Simulation summary

- LaNi2Sn2 (P21/m): r2SCAN meta-GGA wavelength of the reflectance dip 410 nm, minimum reflectance of the dip 37 %
- Hf5Ti (Imm2): r2SCAN meta-GGA spontaneous magnetization 0.019 T, spin polarization P at the Fermi energy -3 %
- O6ScSr2W (P-1): r2SCAN+U distance to the convex hull 0.0 meV atom⁻¹, crystal density 6.40 g/cm^3
- Cs2Te3V (Cmcm): r2SCAN+rVV10 Cs 5p PDOS per atom integrated over occupied states 6.0, barycentre of the filled part of the Cs 5p band referenced to the valence band edge Ev -8.95 eV, V 3d PDOS per atom integrated over occupied states 3.8, barycentre of the filled part of the V 3d band referenced to the valence band edge Ev -1.64 eV, Te 5s PDOS per atom integrated over occupied states 1.8, barycentre of the filled part of the Te 5s band referenced to the valence band edge Ev -10.58 eV
- InIr2Y2 (Immm): r2SCAN meta-GGA elastic tensor component C44 24.9 GPa, elastic tensor component C55 43.1 GPa, elastic tensor component C66 33.3 GPa
- AsCoHO5Sr (P212121): r2SCAN+U Co quadrupolar coupling constant CQ (absolute value) 104 MHz, highest-frequency Co NQR line 22.1 MHz, electric field gradient Vzz at H 3.65 ×10²¹ V/m², quadrupole asymmetry parameter for hydrogen 0.02, H quadrupolar coupling constant CQ (absolute value) 0.252 MHz, highest-frequency H NQR line 0.190 MHz
- AcF8H2Hg (P-1): r2SCAN meta-GGA minimum H–F interatomic distance 0.99 angstrom, minimum Hg–F interatomic distance 2.02 angstrom, minimum Ac–F interatomic distance 2.42 angstrom
- Ca3N6NpY2 (C2/m): r2SCAN meta-GGA average electron effective mass 6.50 m0
- α-Fe2O5P: r2SCAN+U conduction-band density-of-states effective mass 27 m0, Nc at 300 K 3.5e+21 cm^-3, E(next same-spin CB) − E(lowest CB) 0.00 eV, mh* 25 m0, DOS effective mass m*_DOS (holes) 10 m0, Nv at 300 K 7.9e+20 cm^-3
- MoPt2 (Cmcm): r2SCAN meta-GGA ħω_p (intraband, unscreened) 4.19 eV, lowest principal unscreened plasma frequency 3.01 eV, solar energy absorption of an opaque layer 37 %, daylight transmittance of a 10 nm film 8 %, width of the hyperbolic region 0.00 eV, mean ε2 over 800–2500 nm (interband only, no Drude term) 42
- PtRu5 (P-62m): r2SCAN meta-GGA real part of the relative permittivity at 633 nm -13, imaginary part of the dielectric constant at a wavelength of 633 nm 54
- La2NiPd (P21/m): r2SCAN meta-GGA La 5d PDOS per atom integrated over occupied states 2.2, EF-referenced center of mass of the occupied La 5d partial DOS -2.03 eV, La 4f PDOS per atom integrated over occupied states 0.2, EF-referenced center of mass of the occupied La 4f partial DOS -1.84 eV, Ni 3d PDOS per atom integrated over occupied states 8.9, EF-referenced center of mass of the occupied Ni 3d partial DOS -1.68 eV
- C9H18N4O5 (P21): r2SCAN+rVV10 N 2p PDOS per atom integrated over occupied states 3.7, barycentre of the filled part of the N 2p band referenced to the valence band edge Ev -5.85 eV
- LuP3Zn3 (P63/mmc): r2SCAN+SOC spin-orbit-induced spin splitting in the valence band 0.00 meV, k-linear spin-splitting coefficient of the valence band 0.00 eV Å, conduction-band spin splitting 0.00 meV, spin-splitting parameter α of the conduction band 0.00 eV Å
- Fe2O9RuSr3 (P-3m1): r2SCAN+U (remark: metallic, and in good metals electrons carry most of the heat) bulk modulus divided by modulus of rigidity 2.02, longitudinal speed of sound 6.97 km s⁻¹, sound velocity vT (shear mode) 3.81 km s⁻¹, Debye-averaged speed of sound 4.25 km s⁻¹, ΘD 554 K, glass limit of κ_lat 1.6 W/(m K)
- AlY2Zn16 (R3m): r2SCAN meta-GGA Y 4d PDOS at EF (states/eV/Y atom) 0.52, Zn 3d PDOS at EF (states/eV/Zn atom) 0.005, Al 3p PDOS at EF (states/eV/Al atom) 0.18